{"compound": "Sc5GaN6", "space_group": "P-6m2, No. 187", "method": "AM05", "hole mass (harmonic mean over directions) [m_e]": 0.305}
{"compound": "In3GaSe2S2", "space_group": "P3m1, No. 156", "method": "r²SCAN+D3(BJ)", "hole mass (harmonic mean over directions) [m_e]": 0.304}
{"compound": "Mo3WS8", "space_group": "Imm2, No. 44", "system": "+0.5% uniaxial strain parallel to [100]", "method": "DFT (LDA)", "hole mass (harmonic mean over directions) [m_e]": 0.653, "energy relative to the unstrained cell [meV/atom]": 0.318, "uniaxial stress, positive in tension [GPa]": 1.186}
{"compound": "Li3SbS4", "space_group": "I-43m, No. 217", "method": "DFT (LDA)", "hole mass (harmonic mean over directions) [m_e]": 0.712}
{"compound": "NaNbSeS", "space_group": "P-6m2, No. 187", "system": "-2.25% uniaxial strain parallel to [0001]", "method": "PBE+rVV10L", "hole mass (harmonic mean over directions) [m_e]": 0.628}
{"compound": "Ba2ScSbO6", "space_group": "P4/mmm, No. 123", "method": "DFT-PBE", "remark": "doubtful", "hole mass (harmonic mean over directions) [m_e]": 1.645}
{"compound": "HfZr3O8", "space_group": "Amm2, No. 38", "system": "+0.5% uniaxial strain parallel to [100]", "method": "DFT-PBE", "remark": "doubtful", "hole mass (harmonic mean over directions) [m_e]": 1.593}
{"compound": "Mg2SnGeO6", "space_group": "R3, No. 146", "system": "+0.8% uniaxial strain parallel to [1-100]", "method": "DFT-PBEsol", "remark": "doubtful", "hole mass (harmonic mean over directions) [m_e]": 1.868}
{"compound": "2H-SiC", "system": "[1-100]–[0001] shear strain: +0.75%", "method": "GFN1-xTB (tight binding)", "hole mass (harmonic mean over directions) [m_e]": 1.055, "energy relative to the unstrained cell [meV/atom]": 0.213, "shear stress [GPa]": 0.806, "experiment": "unstrained SiC (4H, P63mc): hole mass = 1 m_e (density-of-states)"}
{"compound": "SnSSe", "system": "ultrathin sheet, uniaxial strain εyy = +1.5%, y in-plane and ⊥ shortest lattice vector", "method": "MS2", "hole mass (harmonic mean over directions) [m_e]": 0.399}
{"compound": "SiO2", "space_group": "Fddd, No. 70", "method": "GLLB-SC", "hole mass (harmonic mean over directions) [m_e]": 2.614}
{"compound": "MgCdZnTe3", "space_group": "P3m1", "method": "DFT (r2SCAN)", "hole mass (harmonic mean over directions) [m_e]": 0.284}